According to r²SCAN+rVV10, one H2 molecule in non-crystalline GeSe₂ (at one cell's bottleneck, in a ring of 10 Ge and 10 Se atoms, centred 2.5 Å from the nearest atom of the undisturbed glass, closest contact H to Se 2.54 Å) (remark: a learned potential made the glass) has a length of the diffusive jump over the energy barrier of 6.5 Å, a net displacement of the most displaced host atom in the barrier-crossing event of 0.1 Å, a single-hop migration barrier from the shallower site (coarser settings) of 0.26 eV and an energy barrier for that single jump from its lower-energy side at coarser settings of 0.30 eV. According to r²SCAN+rVV10, one H2O molecule in borosilicate glass with a 4:15 molar ratio of boron to silicon (model composition Si₃₀B₈O₇₂) (at one cell's bottleneck, in a ring of 8 Si, 2 B and 10 O atoms, centred 2.21 Å from the nearest atom of the undisturbed glass, closest contact H to O 1.86 Å) (remark: the glass is a bond-switching model; a lower path may be missing) has a length of the diffusive jump over the energy barrier of 3.7 Å, a net displacement of the most displaced host atom in the barrier-crossing event of 1.1 Å, a single-hop migration barrier from the shallower site (coarser settings) of 0.28 eV and an energy barrier for that single jump from its lower-energy side at coarser settings of 0.81 eV. At the r²SCAN+rVV10 level, one triplet O2 molecule in non-crystalline CaMgSi₂O₆ (at one cell's bottleneck, in a ring of 1 Ca, 5 Si and 6 O atoms, centred 1.24 Å from the nearest atom of the undisturbed glass, closest contact O to Ca 2.34 Å) (remark: a learned potential made the glass; bonds of the glass change; the search can miss sites where the gas takes an electron or reacts; a lower path may be missing) shows a length of the diffusive jump over the energy barrier of 4.2 Å, a net displacement of the most displaced host atom in the barrier-crossing event of 1.1 Å, a single-hop migration barrier from the shallower site (coarser settings) of 0.12 eV and an energy barrier for that single jump from its lower-energy side at coarser settings of 1.49 eV. At the r²SCAN+rVV10 level, one H2 molecule in amorphous Na2Si2O5 (at one cell's bottleneck, in a ring of 3 Na, 3 Si and 6 O atoms, centred 0.63 Å from the nearest atom of the undisturbed glass, closest contact H to O 1.94 Å) (remark: a learned potential made the glass; bonds of the glass change; the top is approximate, as no saddle converged) shows a length of the diffusive jump over the energy barrier of 4.4 Å, a net displacement of the most displaced host atom in the barrier-crossing event of 1.1 Å, a single-hop migration barrier from the shallower site (coarser settings) of 0.25 eV and an energy barrier for that single jump from its lower-energy side at coarser settings of 0.84 eV.